Calculated properties

| compound | symmetry | system | functional | remark | result |
|---|---|---|---|---|---|
| Mg3Y3PdCuGa | P-6, #174 | - | MACE-MPA-0 (machine-learned potential) | - | formation energy per atom -0.48 eV/atom |
| Fr2SbAs2 | C2/m, #12 | - | DFT-PBEsol | - | directionally averaged hole effective mass (harmonic mean) 0.436 m₀; mixing energy relative to Fr2Sb3 and Fr2As3 in the Fmmm structure 14.30 meV per atom |
| Mg2MnCl6 | - | neutral Mg-on-Cl antisite (next to 2 Mg and 1 Mn) in a sheet, 27-atom cell | DFT-r2SCAN | doubtful | conduction band minimum below the vacuum level 3.76 eV |
| FeBiO4(110) | I4_1md, #109 | film 4.8 angstroms in thickness | DFT-r2SCAN | - | surface energy 0.57 J/m^2 |
| Zr5Pb3Se | P6_3/mcm, #193 | P_{Se}, on 1 of 4 sublattice sites | DFT-r2SCAN | - | density of states within about 0.4 eV of the Fermi energy 0.474 states/eV per atom |
| Y5Sc4In4 | I4/m, #87 | - | DFT-HSE06 | - | theoretical E_g 0.00 eV |
| V4PS8 | F-43m, #216 | neutral Vac_{V}, 26-atom cell, μ_i = μ_i(pure element) | OFR2 | doubtful: it includes the strain energy of another functional's geometry | formation energy 2.54 eV |
| Ce2SeF4 | R-3m, #166 | - | DFT-PBEsol | - | atomic volume 15.7 A^3/atom |
| NiGa5 | I4/mcm, #140 | Mn_{Ni}, on 1 of 4 sublattice sites | DFT-PBEsol | doubtful | substitution energy E_sub 0.83 eV |
| UO2Cl | - | 2D sheet | optB86b-vdW+U+SOC | - | VBM depth below vacuum 7.71 eV |
| Pt2Pd5Al | Pbam, #55 | neutral V_{Pt}, 32-atom cell, μ_i = μ_i(pure element) | DFT-HSE06 | doubtful: it includes the strain energy of another functional's geometry | formation energy 1.40 eV |
| LaIr2SnSb(100) | P4/nmm, #129 | film 8.8 angstroms in thickness | r2SCAN+SOC | - | work function φ 4.03 eV |
| RuPdPtO6 | P312, #149 | - | SCAN | doubtful: it includes the strain energy of another functional's geometry | mixing energy relative to RuPd2O6 and RuPt2O6 in the P-31m structure -3.103 meV per atom |
| SbP5 | P2_1/m, #11 | - | DFT-PBEsol | - | density of states within about 0.4 eV of the Fermi energy 0.150 states/eV per atom; G_VRH 29.28 GPa; polycrystalline Young's modulus (Hill) 73.38 GPa; Poisson's ratio (Hill) 0.253; longitudinal acoustic velocity (polycrystalline average) 4.832 km s⁻¹; transverse sound velocity v_t of the polycrystalline aggregate 2.778 km s⁻¹ |
| Ag3AsO4 | P-43n | Zn substituting for Ag, 1 in 12 | DFT-HSE06 | - | substitution energy E_sub -1.47 eV |
| Ca2PdZn3Al4 | P-4m2, #115 | neutral V_{Al} (site 1 of 3), 30-atom cell, μ_i = μ_i(pure element) | DFT-HSE06 | doubtful: it includes the strain energy of another functional's geometry | formation energy 1.62 eV |